Crystal, System, Functional, Remark, Result
hydrogenated amorphous silicon carbonitride (SiCN:H) with 39% H (modelled as Si36N22C28H54), "reaction Si-CH3 + H2O → Si-OH + CH4 of one molecule with one Si-CH3 bond, at one 1.86 Å bond picked for a low transition state, with the attacked Si bonded to 3 N and 1 C, and the leaving C to 3 H and 1 Si at angles of 109°, 112° and 113° to the bond, at the transition state", r2SCAN+rVV10, the glass is a bond-switching model, Bader charge on Si at the site of attack 3.06 e; partial charge (Bader) on the leaving C -0.57 e; Bader charge of the oxygen from the molecule -1.40 e; atoms-in-molecules (AIM) net charge of the transferred hydrogen 0.45 e
hydrogenated amorphous Si network (H12Si108) in which 10% of the atoms are H, "reaction Si-H + H2 → Si-H + H2 of one molecule with one Si-H bond, at one 1.5 Å bond picked for a low transition state, with the attacked Si bonded to 1 H and 3 Si, and the leaving H to 1 Si, in the product", r2SCAN+rVV10, a learned potential made the glass, Bader charge on Si at the site of attack 0.51 e; Bader charge q of the attacking H from the incoming molecule -0.62 e
organosilicate glass (SiCOH) with two methyl groups to three Si (modelled as Si27C18O45H54), "reaction Si-O + H2S → Si-SH + H-O of one molecule with one Si-O bond, at one 1.62 Å bond picked as typical, with the attacked Si bonded to 3 O and 1 C, and the leaving O to 2 Si at an angle of 150° to the bond, with the molecule beside it, before it reacts", r2SCAN+rVV10, the glass is a bond-switching model, Bader charge on Si at the site of attack 3.15 e; partial charge (Bader) on the leaving O -1.64 e; Bader charge of the sulfur from the molecule 0.03 e; atoms-in-molecules (AIM) net charge of the transferred hydrogen -0.04 e
amorphous hydrogenated silicon carbonitride (a-SiCN:H) containing 21 at.% hydrogen (Si46N32C26H28 model), "reaction Si-C + NH3 → Si-NH2 + H-C of one molecule with one Si-C bond, at one 1.91 Å bond picked as typical, with the attacked Si bonded to 2 N and 2 C, and the leaving C to 4 Si at angles of 98°, 118° and 137° to the bond, before the molecule comes", r2SCAN+rVV10, the glass is a bond-switching model, Bader charge on Si at the site of attack 2.79 e; partial charge (Bader) on the leaving C -2.70 e
"OH-containing amorphous SiO2 (OH/Si molar ratio 1/6, cell composition Si36O75H6)", "reaction Si-OH + H2 → Si-H + H2O of one molecule with one Si-OH bond, at one 1.62 Å bond picked for a low transition state, with the attacked Si bonded to 4 O, and the leaving O to 1 H and 1 Si at an angle of 114° to the bond, with the molecule beside it, before it reacts", r2SCAN+rVV10, the glass is a bond-switching model, Bader charge on Si at the site of attack 3.25 e; partial charge (Bader) on the leaving O -1.47 e; Bader charge q of the attacking H from the incoming molecule 0.02 e; atoms-in-molecules (AIM) net charge of the transferred hydrogen -0.01 e
"H-containing amorphous SiOCN (11 at.% H, simulated as Si40O40N18C10H14)", "reaction Si-N + H2O → Si-OH + H-N of one molecule with one Si-N bond, at one 1.73 Å bond picked for a low transition state, with the attacked Si bonded to 2 O, 1 N and 1 C, and the leaving N to 3 Si at angles of 107° and 135° to the bond, before the molecule comes", r2SCAN+rVV10, the glass is a bond-switching model, Bader charge on Si at the site of attack 3.07 e; partial charge (Bader) on the leaving N -2.31 e
amorphous SiBCN with 8% H (modelled as Si28B24N54C8H10), "reaction Si-N + H2O → Si-OH + H-N of one molecule with one Si-N bond, at one 1.74 Å bond picked as typical, with the attacked Si bonded to 4 N, and the leaving N to 1 B and 2 Si at angles of 116° and 121° to the bond, at the transition state", r2SCAN+rVV10, the glass is a bond-switching model; other bonds change too; the attacked bond doesn't fully break, Bader charge on Si at the site of attack 3.13 e; partial charge (Bader) on the leaving N -2.16 e; Bader charge of the oxygen from the molecule -1.37 e; atoms-in-molecules (AIM) net charge of the transferred hydrogen 0.54 e
non-crystalline SiC hydrogenated to 42 at.% H (cell formula Si40C44H60), "reaction Si-CH3 + H2O → Si-OH + CH4 of one molecule with one Si-CH3 bond, at one 1.89 Å bond picked for a low product, with the attacked Si bonded to 3 C and 1 Si, and the leaving C to 3 H and 1 Si at angles of 107°, 107° and 119° to the bond, at the transition state", r2SCAN+rVV10, the glass is a bond-switching model, Bader charge on Si at the site of attack 2.09 e; partial charge (Bader) on the leaving C -0.56 e; Bader charge of the oxygen from the molecule -1.35 e; atoms-in-molecules (AIM) net charge of the transferred hydrogen 0.48 e
amorphous SiO_x (x = 1.75) in a supercell of composition Si40O70, "reaction Si-O + HF → Si-F + H-O of one molecule with one Si-O bond, at one 1.62 Å bond picked as typical, with the attacked Si bonded to 4 O, and the leaving O to 2 Si at an angle of 125° to the bond, in the product", r2SCAN+rVV10, the glass is a bond-switching model; the attacked bond doesn't fully break, Bader charge on Si at the site of attack 3.28 e; partial charge (Bader) on the leaving O -1.51 e; Bader charge of the fluorine from the molecule -0.86 e; atoms-in-molecules (AIM) net charge of the transferred hydrogen 0.69 e
bridged organosilica glass (SiCOH) with 25% CH2 and 75% O bridges (simulated as Si32C16O48H32), "reaction Si-C + H2 → Si-H + H-C of one molecule with one Si-C bond, at one 1.88 Å bond picked for a low transition state, with the attacked Si bonded to 1 O and 3 C, and the leaving C to 2 H and 2 Si at angles of 107°, 108° and 117° to the bond, at the transition state", r2SCAN+rVV10, the glass is a bond-switching model; other bonds change too, Bader charge on Si at the site of attack 2.89 e; partial charge (Bader) on the leaving C -1.12 e; Bader charge q of the attacking H from the incoming molecule -0.54 e; atoms-in-molecules (AIM) net charge of the transferred hydrogen 0.11 e
SiO2 with an amorphous structure, "reaction Si-O + HF → Si-F + H-O of one molecule with one Si-O bond, at one 1.65 Å bond picked for a low product, with the attacked Si bonded to 4 O, and the leaving O to 2 Si at an angle of 157° to the bond, at the transition state", r2SCAN+rVV10, a learned potential made the glass, Bader charge on Si at the site of attack 3.27 e; partial charge (Bader) on the leaving O -1.57 e; Bader charge of the fluorine from the molecule -0.80 e; atoms-in-molecules (AIM) net charge of the transferred hydrogen 0.70 e
organosilicate glass (SiCOH) with one methyl group to three Si (modelled as Si30C10O55H30), "reaction Si-CH3 + HF → Si-F + CH4 of one molecule with one Si-CH3 bond, at one 1.84 Å bond picked for a low transition state, with the attacked Si bonded to 3 O and 1 C, and the leaving C to 3 H and 1 Si at angles of 110°, 111° and 112° to the bond, in the product", r2SCAN+rVV10, the glass is a bond-switching model, Bader charge on Si at the site of attack 3.27 e; Bader charge of the fluorine from the molecule -0.85 e
amorphous silicon oxycarbide with 9% C and no H (modelled as Si42C10O64), "reaction Si-C + NH3 → Si-NH2 + H-C of one molecule with one Si-C bond, at one 1.89 Å bond picked as typical, with the attacked Si bonded to 2 O and 2 C, and the leaving C to 4 Si at angles of 84°, 103° and 112° to the bond, at the transition state", r2SCAN+rVV10, the glass is a bond-switching model, Bader charge on Si at the site of attack 3.07 e; partial charge (Bader) on the leaving C -2.46 e; Bader charge of the nitrogen from the molecule -1.67 e; atoms-in-molecules (AIM) net charge of the transferred hydrogen 0.32 e
fluorinated silica glass (SiOF) at 7 at.% F (simulated as Si36F8O68), "reaction Si-F + HCl → Si-Cl + HF of one molecule with one Si-F bond, at one 1.57 Å bond picked as typical, with the attacked Si bonded to 1 F and 3 O, and the leaving F to 1 Si, in the product", r2SCAN+rVV10, the glass is a bond-switching model, Bader charge on Si at the site of attack 3.20 e; Bader charge of the chlorine from the molecule -0.74 e
Zn2SiO4 with an amorphous structure, "reaction Si-O + H2O → Si-OH + H-O of one molecule with one Si-O bond, at one 1.59 Å bond picked for a low product, with the attacked Si bonded to 4 O, and the leaving O to 1 Si and 1 Zn at an angle of 145° to the bond, in the product", r2SCAN+rVV10, a learned potential made the glass; other bonds change too; the molecule splits at another bond first, Bader charge on Si at the site of attack 3.23 e; partial charge (Bader) on the leaving O -1.26 e; Bader charge of the oxygen from the molecule -1.47 e; atoms-in-molecules (AIM) net charge of the transferred hydrogen 0.62 e
Al2SiO5 with an amorphous structure, "reaction Si-O + HF → Si-F + H-O of one molecule with one Si-O bond, at one 1.7 Å bond picked as typical, with the attacked Si bonded to 4 O, and the leaving O to 2 Si and 1 Al at angles of 92° and 139° to the bond, before the molecule comes", r2SCAN+rVV10, a learned potential made the glass, Bader charge on Si at the site of attack 3.24 e; partial charge (Bader) on the leaving O -1.67 e